Simulation summary

## La3CeNd2N6 (C2/m)
r2SCAN results
heat of formation: -1.59 eV/atom